Calculated properties

compound & symmetry & method & remark & result \\
\hline
Ba$_{2}$La$_{2}$MgTi$_{3}$O$_{12}$ & No. 166 & DFT-r2SCAN & - & average Ba Bader charge 1.57 e; average La Bader charge 2.18 e; average Mg Bader charge 1.75 e; average Ti Bader charge 2.32 e; average O Bader charge -1.35 e \\
HfTaNb$_{2}$C$_{4}$ & No. 10 & DFT-r2SCAN & - & Hf 5d projected DOS at the Fermi level (states/eV per Hf atom) 0.20; Ta 5d projected DOS at the Fermi level (states/eV per Ta atom) 0.37; Nb 4d projected DOS at the Fermi level (states/eV per Nb atom) 0.63; C 2p projected DOS at the Fermi level (states/eV per C atom) 0.17 \\
Zr$_{4}$CoSn & No. 124 & DFT-r2SCAN & - & N(E$_{F}$) 0.87 per eV per atom \\
YMg$_{2}$Ga$_{6}$ & No. 191 & DFT-r2SCAN & - & CIELAB lightness L* 88; CIELAB a* -2; b* 0.00; chroma (C*$_{ab}$) 2 \\
BaSm$_{2}$CoO$_{5}$ & No. 71 & r2SCAN+U shifted to the HSE06 gap & - & refractive index n$_{a}$ at 589 nm 2.11; refractive index n$_{b}$ at 589 nm 2.08; n$_{c}$(589 nm) 2.10 \\
ZrCr$_{6}$P$_{4}$ & No. 187 & DFT-r2SCAN & - & incompressibility 131 GPa \\
C$_{16}$H$_{10}$N$_{4}$ & No. 5 & r2SCAN+rVV10 & - & energy spacing of the two uppermost valence bands 0.05 eV \\
MgPdTe & F-43m & DFT-r2SCAN & metallic, and in good metals electrons carry most of the heat & bulk-to-shear modulus ratio 3.42; longitudinal acoustic velocity 4.16 km/s; transverse speed of sound 1.91 km/s; average acoustic velocity 2.15 km/s; θ$_{Debye}$ 231 K; minimum lattice contribution to the thermal conductivity 0.58 W/(m K) \\
Sr3Ni4Al2 & C2/m & DFT-r2SCAN & - & ω$_{p}$ 3.52 eV; square root of the mean-square Fermi velocity 4.12 ×10⁵ m/s; product of electrical resistivity ρ and carrier mean free path λ 17.8 ×10⁻¹⁶ Ω m²; ħω_p,min 1.84 eV; largest principal plasma frequency 4.87 eV; resistivity–mean free path product along the best axis 10.8 ×10⁻¹⁶ Ω m² \\
BaAu$_{3}$Sb & No. 63 & r2SCAN+rVV10 & - & calculated band gap with SOC 0.00 eV \\
La5InTe8 & I-4 & r2SCAN+rVV10 & - & electron occupation of the 5d subshell per lanthanum atom 1.9; electron occupation of the 4f subshell per lanthanum atom 0.2; occupied La 4f band centre relative to the VBM -1.71 eV; electron occupation of the 5s subshell per indium atom 1.9; occupied In 5s band centre relative to the VBM -3.15 eV; electron occupation of the 5p subshell per indium atom 1.2 \\
MgIn$_{3}$ & No. 221 & DFT-r2SCAN & - & average Mg Bader charge 1.44 e; average In Bader charge -0.48 e \\